DFT results

compound; symmetry; system; method; formation energy [eV]
Sn3Ge3Si4; Cm; neutral Ge vacancy (next to 1 Ge, 1 Si and 2 Sn), 30-atom cell, from the pure elements; r2SCAN meta-GGA; 2.33